DFT results

Ca2Au3Al4Ge2 (Cmmm)
functional: DFT (r2SCAN)
(ρλ)_max (worst transport axis): 30.6 ×10⁻¹⁶ Ω m²